First-principles data

Task: estimate the r2SCAN+rVV10 result for AgMgSiTe3 in P-31m, #162.
Answer: E_f -0.4 eV atom⁻¹